r²SCAN predicts that tetragonal In$_{4}$CuY$_{5}$ [P4/mmm, #123] has a calculated E$_{gap}$ of 0.0 eV.
GGA-PBEsol predicts that triclinic MnCuO$_{2}$ [P-1, #2] (+2% uniaxial strain along [100], other dimensions held) has a calculated E$_{gap}$ of 0.4 eV.
HSE gives orthorhombic Zn$_{4}$NiPtScLa [Amm2, #38] a calculated E$_{gap}$ of 0.0 eV.
HSE predicts that rhombohedral In$_{5}$P$_{4}$Sb [R3m, #160] has a calculated E$_{gap}$ of 0.0 eV.
HSE gives trigonal GaInB$_{2}$N$_{4}$ [P3m1, #156] a calculated E$_{gap}$ of 1.9 eV.
r²SCAN predicts that orthorhombic Zn$_{4}$SnS$_{3}$Se$_{2}$ [Imm2, #44] has a calculated E$_{gap}$ of 0.9 eV.
optB88-vdW gives monoclinic C$_{12}$H$_{12}$S$_{4}$ [P2$_{1}$/c, #14] (at 1 GPa) a calculated E$_{gap}$ of 1.3 eV.
r2SCAN+D3(BJ) gives HfSn2Se6 [R-3] (+2% biaxial strain in the (0001) plane) (remark: doubtful: the gap is so narrow that the bands may be crossed or inverted) a calculated E$_{gap}$ of 0.1 eV.